Computed values

1. diamond cubic Si, point defect Mn_i, charge +2, spin 5/2, about Td symmetry, nucleus: Si with 4 Si at 2.35 to 2.36 Å, 4.54 Å from the atom with the most spin, mean of 12 alike: DD-PBE0 on HSE06 geometries (remark: the isotropic part lacks core polarization) isotropic ²⁹Si hyperfine coupling a -1.26 MHz, axial ²⁹Si hyperfine coupling b (A∥ = a + 2b) -0.25 MHz
2. 4H-SiC, V_Si–P_Si complex, 4H polytype, charge -2, spin 1/2, on the hexagonal site of Si and the quasi-cubic site of Si, about C1 symmetry, nucleus: Si with 4 C at 1.83 to 1.90 Å, 1.83 Å from the atom with the most spin: hybrid DFT (HSE06) (remark: the isotropic part lacks core polarization) isotropic ²⁹Si hyperfine coupling a 33.1 MHz, axial ²⁹Si hyperfine coupling b (A∥ = a + 2b) 0.85 MHz